When C_O–Nb_Hf in monoclinic HfO₂ (space group P2₁/c, No. 14) (charge +2, spin 1/2, on the O site with 3 Hf at a mean 2.08 Å, about C1 symmetry, nucleus: Nb with 6 O at 1.99 to 2.19 Å and 1 C at 2.02 Å, part of the defect, 2.02 Å from the atom with the most spin) is calculated with PBEsol on HSE06 geometries (remark: not checked against measurements), the ⁹³Nb NQCC is 122 MHz.